Simulation summary

When Sn7Ge6PbSi2 (Pm) is calculated with r²SCAN+rVV10, the density of states within about 0.4 eV of the Fermi level is 0.080 states/eV per atom and the energy of mixing from Sn7Ge6Si3 and Sn7Ge6Pb3 in the Pm structure is 16.62 meV/atom.
When SrNbO2 (C2/m) (on the lattice of SrVO2) is calculated with rMGGAC, the density of states within about 0.4 eV of the Fermi level is 0.493 states/eV per atom.